- Hf<sub>4</sub>Ba<sub>5</sub>Se<sub>13</sub> [#139]: MACE-MPA-0 (machine-learned potential) B<sub>0</sub> 51 GPa
- SnPbSTe [#11]: PET-OMAD-S (machine-learned potential) Voigt–Reuss–Hill shear modulus 24.25 GPa, E<sub>Hill</sub> 61.85 GPa, Voigt-Reuss-Hill Poisson ratio ν<sub>VRH</sub> 0.275, polycrystalline longitudinal elastic wave velocity v<sub>l</sub> 3.313 km s⁻¹, polycrystalline shear wave velocity 1.845 km s⁻¹, Debye temperature Θ<sub>D</sub> from the average sound velocity 200.7 K
- WReS<sub>3</sub>Se [#156]: rVV10 elastic stiffness coefficient c<sub>13</sub> 16.48 GPa, elastic stiffness coefficient c<sub>33</sub> 60.28 GPa, elastic stiffness coefficient c<sub>44</sub> 15.38 GPa, largest on-site spin moment 0.398 μ_B, Voigt-Reuss-Hill Poisson ratio ν<sub>VRH</sub> 0.291
- C<sub>10</sub>H<sub>8</sub>Br<sub>2</sub>I<sub>2</sub>N<sub>2</sub>Pd [#2]: HISS+SOC calculated minimum direct band gap 3.165 eV, hole effective mass m<sub>h</sub>* harmonically averaged over directions 2.925 m0